Simulation summary

Q: What does HSE06 hybrid DFT give for rhombohedral AlB4N4P (R3m, rhombohedral) (remark: without LO-TO splitting)?
A: The maximum zone-center phonon frequency (no LO-TO splitting) is 1196 cm-1.

Q: What does DFT-LDA give for tetragonal InTlBi2 (I-42d, tetragonal) (remark: without LO-TO splitting)?
A: The maximum zone-center phonon frequency (no LO-TO splitting) is 146 cm-1.

Task: estimate the DFT (PBEsol) result for VInBiF6 (P3) (remark: without LO-TO splitting).
Answer: maximum zone-center phonon frequency (no LO-TO splitting) 394 cm-1

Q: What does EAM (force field) give for tetragonal ZrTaFe2 (P4/mmm, tetragonal) (remark: without LO-TO splitting)?
A: The maximum zone-center phonon frequency (no LO-TO splitting) is 236 cm-1.

Task: estimate the r2SCAN meta-GGA result for rhombohedral In5Al2P4As3 (R3m, rhombohedral) (remark: without LO-TO splitting).
Answer: maximum zone-center phonon frequency (no LO-TO splitting) 436 cm-1

Q: What does SevenNet-0 (machine-learned potential) give for rhombohedral VRuCoSi3 (R3m, rhombohedral) (remark: without LO-TO splitting)?
A: The maximum zone-center phonon frequency (no LO-TO splitting) is 314 cm-1.

Task: estimate the DFT (PBEsol) result for cubic TiTaMnPt (F-43m, cubic) (remark: without LO-TO splitting).
Answer: maximum zone-center phonon frequency (no LO-TO splitting) 235 cm-1

Task: estimate the r2SCAN meta-GGA result for cubic ordered Al0.25In0.75N (P-43m, cubic) (remark: without LO-TO splitting).
Answer: maximum zone-center phonon frequency (no LO-TO splitting) 647 cm-1

Task: estimate the DFT (PBEsol) result for tetragonal V2Sn (I4/mmm, tetragonal) ((100)-plane biaxial strain: -2%) (remark: without LO-TO splitting).
Answer: maximum zone-center phonon frequency (no LO-TO splitting) 277 cm-1

Q: What does PET-OMat-S+D3(BJ) (machine-learned potential) give for rhombohedral SnZnSe2 (R3m, rhombohedral) (remark: without LO-TO splitting)?
A: The maximum zone-center phonon frequency (no LO-TO splitting) is 238 cm-1.

Task: estimate the rVV10 result for monoclinic Ca3Tl3SeS2Cl3 (Cm, monoclinic) (+2% strain along [100], no Poisson relaxation) (remark: without LO-TO splitting).
Answer: maximum zone-center phonon frequency (no LO-TO splitting) 236 cm-1

Task: estimate the AM05 result for L12 Co3Pt (remark: without LO-TO splitting).
Answer: maximum zone-center phonon frequency (no LO-TO splitting) 224 cm-1

Q: What does r2SCAN meta-GGA give for Pb2Zn5S5Te2 (R3m) (remark: without LO-TO splitting)?
A: The maximum zone-center phonon frequency (no LO-TO splitting) is 326 cm-1.

Task: estimate the PET-OMat-S (machine-learned potential) result for cubic ZrZnNi4 (F-43m, cubic) (at 2.5 gigapascals) (remark: without LO-TO splitting).
Answer: maximum zone-center phonon frequency (no LO-TO splitting) 391 cm-1

Task: estimate the DFT (PBEsol) result for PbSi8C (R3m) (remark: without LO-TO splitting).
Answer: maximum zone-center phonon frequency (no LO-TO splitting) 713 cm-1

Q: What does PET-OMat-S (machine-learned potential) give for cubic ScCo4Zn (F-43m, cubic) (+4.5% strain along [111], no Poisson relaxation) (remark: without LO-TO splitting)?
A: The maximum zone-center phonon frequency (no LO-TO splitting) is 316 cm-1.

Task: estimate the SevenNet-0 (machine-learned potential) result for orthorhombic Ba2Pd2SiGe5 (Amm2, orthorhombic) (+3.6% shear deformation between [010] and [100]) (remark: without LO-TO splitting).
Answer: maximum zone-center phonon frequency (no LO-TO splitting) 297 cm-1

Q: What does r2SCAN meta-GGA give for cubic HfPtNiZn (F-43m, cubic) (remark: without LO-TO splitting)?
A: The maximum zone-center phonon frequency (no LO-TO splitting) is 167 cm-1.

Q: What does HISS give for trigonal AgIn2SnBi (P3m1, trigonal) (remark: without LO-TO splitting)?
A: The maximum zone-center phonon frequency (no LO-TO splitting) is 132 cm-1.

Q: What does r2SCAN meta-GGA give for rhombohedral GdGa3O6 (R3, rhombohedral) (-1.2% [0001] uniaxial strain) (remark: without LO-TO splitting)?
A: The maximum zone-center phonon frequency (no LO-TO splitting) is 701 cm-1.

Q: What does SevenNet-0+D3(BJ) (machine-learned potential) give for laitakarite (Bi4Se3) ((0001)-plane biaxial strain: +1%) (remark: without LO-TO splitting)?
A: The maximum zone-center phonon frequency (no LO-TO splitting) is 149 cm-1.

Task: estimate the r2SCAN meta-GGA result for Ni5Pb (Cmmm) (remark: without LO-TO splitting).
Answer: maximum zone-center phonon frequency (no LO-TO splitting) 250 cm-1

Task: estimate the r2SCAN+D4 result for Cs2AgAs (Cmcm) (+1.5% biaxial strain in the (001) plane) (remark: without LO-TO splitting).
Answer: maximum zone-center phonon frequency (no LO-TO splitting) 213 cm-1

Q: What does r2SCAN meta-GGA give for CaMgIn (P4/nmm) (at 2 GPa) (remark: without LO-TO splitting)?
A: The maximum zone-center phonon frequency (no LO-TO splitting) is 253 cm-1.